Computed values

CoCdO₂ [P4/mmm, No. 123] by PBEsol -> Poisson's ratio (Hill average) 0.394, longitudinal speed of sound in a polycrystal 5.413 km/s, transverse speed of sound in a polycrystal 2.266 km/s, elastic Debye temperature 339.6 K
FeSN [Pmn2₁, No. 31] by PBEsol -> Poisson's ratio (Hill average) 0.207, longitudinal speed of sound in a polycrystal 9.022 km/s, transverse speed of sound in a polycrystal 5.483 km/s, elastic Debye temperature 840.3 K
Ta2WMn [Fm-3m] by HSE06 -> Poisson's ratio (Hill average) 0.320
PtCaSi [P2₁3, No. 198] by r²SCAN -> Poisson's ratio (Hill average) 0.391, longitudinal speed of sound in a polycrystal 4.194 km/s, transverse speed of sound in a polycrystal 1.771 km/s, elastic Debye temperature 215.2 K
HfCa₆O₈ [Fm-3m, No. 225] by r²SCAN -> Poisson's ratio (Hill average) 0.223, longitudinal speed of sound in a polycrystal 7.085 km/s, transverse speed of sound in a polycrystal 4.231 km/s, elastic Debye temperature 571.6 K
PdRuAs [F-43m, No. 216] by HSE06 -> Poisson's ratio (Hill average) 0.334, longitudinal speed of sound in a polycrystal 5.515 km/s, transverse speed of sound in a polycrystal 2.755 km/s, elastic Debye temperature 368.9 K
AlIrMnNb [F-43m, No. 216] by r²SCAN -> Poisson's ratio (Hill average) 0.273, longitudinal speed of sound in a polycrystal 6.188 km/s, transverse speed of sound in a polycrystal 3.457 km/s, elastic Debye temperature 474.3 K
InCo₄S₈ [F-43m, No. 216] by PBEsol -> Poisson's ratio (Hill average) 0.392, longitudinal speed of sound in a polycrystal 4.852 km/s, transverse speed of sound in a polycrystal 2.046 km/s, elastic Debye temperature 267.0 K